Computed values

Q: What does r²SCAN+rVV10 give for the band of the symmetric Al-C stretch of CH3 bonded to Al (mixed with the rock of CH3 bonded to Al; one mode per cell) at the reacting site before the step O-H* + O-AlMe2* → (O)2AlMe* + CH4 (earlier: AlMe3 monomer binds at O-H and loses Me as CH4) on amorphous InGaZnO₄ surface with 6.9 OH groups per nm² (supercell cross-section 1.2 nm²) (remark: such values missed their lab check in r2SCAN+rVV10; one small patch, and a learned potential made the glass; noisy force constants)?
A: The harmonic frequency is 592 cm⁻¹.

Task: estimate the rev-vdW-DF2 result for the band of the antisymmetric C-H stretch of CH3 bonded to Si (6 modes per cell) at the reacting site after the step N-H* + SiMe3(NMe2) → N-SiMe3* + HNMe2 on GaN(10-10) surface with each top-layer Ga capped by one NH₂ and each top-layer N by one H (supercell cross-section 1.0 nm²) (remark: the product may have lower forms).
Answer: intensity-weighted ⟨ν̃_harm⟩ 3010 cm⁻¹

Task: estimate the rev-vdW-DF2 result for the band of the Al-N stretch of NH2 bonded to Al (one mode per cell) on AlN(10-10), with one NH2 on each top Al and one H on each top N (0.9 nm² cell).
Answer: harmonic frequency 746 cm⁻¹

Task: estimate the PBEsol result for the band of the up-and-down vibration of H bonded to three Ir (one mode per cell) at the reacting site after the step Ru(EtCp)2 → C14H17Ru* + H* (Ru(EtCp)2 dissociates at a C-H bond of an ethyl's CH3) on pristine Ir(111) slab (supercell cross-section 1.0 nm²) (remark: such values missed their lab check in r2SCAN+rVV10; the product may have lower forms).
Answer: harmonic frequency 1180 cm⁻¹

Task: estimate the PBEsol result for Ti_Mo-N_S in 2H-molybdenum disulfide (2H polytype, at the measured lattice, charge -1, Cs symmetry, local vibrational mode: the highest of 5).
Answer: harmonic vibrational frequency 612 cm⁻¹

Q: What does r²SCAN+rVV10 give for the band of the torsion of OH bonded to Si (one mode per cell) at the reacting site before the step Zn-O-H* + Hf(NMe2)4 → Zn-O-Hf(NMe2)3* + HNMe2 (earlier: ZnMe2 binds at O-H and loses Me as CH4, then H2O replaces the grafted group's Me with OH, releasing CH4) on α-cristobalite SiO₂(101) surface with 4.9 single silanol groups per nm² (supercell cross-section 1.6 nm²) (remark: such values missed their lab check in r2SCAN+rVV10)?
A: The harmonic frequency is 962 cm⁻¹.

Q: What does RPBE at r²SCAN's lattice give for V_O-Al_La in hexagonal lanthanum oxide (charge -1, at a 4-fold site of O, C1 but nearly Cs symmetry, local vibrational mode: the highest of 2) (remark: its lab check passed, but had no case like this)?
A: The harmonic vibrational frequency is 553 cm⁻¹.

Task: estimate the r²SCAN+rVV10 result for the band of the Hf-N stretch of NH2 bonded to Hf and N (mixed with the symmetric Hf-N stretch of NH2 bonded to Hf and Si; one mode per cell) at the reacting site after the step N-HfCl3* + N2H4 → N-HfCl2(NHNH2)* + HCl (earlier: HfCl4 binds at N-H and loses Cl as HCl) on β-Si₃N₄(0001) with 6.0 NH₂/nm² and 6.0 NH/nm² (supercell cross-section 1.5 nm²) (remark: such values missed their lab check in r2SCAN+rVV10; the product may have lower forms; less sure, as it couples to atoms that were held).
Answer: harmonic frequency 317 cm⁻¹ and harmonic frequency with H replaced by D 290 cm⁻¹

Task: estimate the PBEsol result for the band of the symmetric Ge-H stretch of GeH3 bonded to Ge (2 modes per cell) at the reacting site after the step Ge2H6(g) → GeH3* + GeH3* (at the two atoms of one dimer (bare Ge and bare Ge)) on otherwise H-covered Ge(001)-2×1 (2.6 nm² cell) (remark: the product may have lower forms).
Answer: intensity-weighted ⟨ν̃_harm⟩ 2055 cm⁻¹

Task: estimate the rev-vdW-DF2 result for the band of the wag of SiH2 bonded to Cl and O (mixed with the scissor of SiH2 bonded to Cl and O; one mode per cell) at the reacting site after the step O-H* + SiH2Cl2 → O-SiH2Cl* + HCl on hydroxylated alpha-Al₂O₃ (0001) carrying 15.3 × 10¹⁴ bridging OH/cm² (supercell cross-section 1.4 nm²) (remark: such values missed their lab check in r2SCAN+rVV10; the product may have lower forms).
Answer: harmonic frequency 886 cm⁻¹

Task: estimate the r²SCAN result for P_In-P_In in ZB indium phosphide (charge -2, C1 symmetry, local vibrational mode: the 5th highest of 10 found about its light atoms) (remark: further local modes may be missing).
Answer: harmonic vibrational frequency 370 cm⁻¹

Q: What does r²SCAN+rVV10 give for the band of the antisymmetric Si-Cl stretch of Cl bonded to Hf and Si (mixed with the antisymmetric Hf-O stretch of O bonded to three Hf and Si; antisymmetric Hf-O stretch of OH bonded to two Hf; one mode per cell) at the reacting site after the step O-H* + SiCl4 → O-SiCl3* + HCl on hydroxylated monoclinic HfO₂(-111) slab carrying 2.3 bridging and 2.3 terminal OH groups per square nanometer (supercell cross-section 1.3 nm²) (remark: such values missed their lab check in r2SCAN+rVV10; the product may have lower forms; less sure, as it couples to atoms that were held)?
A: The harmonic frequency is 433 cm⁻¹ and the harmonic frequency with H replaced by D is 427 cm⁻¹.